tetragonal Ti2VPt [P4/mmm, #123] was studied in RPA@r2SCAN, where its formation energy equals -0.53 eV/atom.

Within r2SCAN+D3(BJ)-ATM, monoclinic Sr5MgO6 [C2/m, #12] (+3% biaxial strain in the (100) plane) (remark: without LO-TO splitting) is found to have a highest zone-center phonon frequency of 450 cm-1.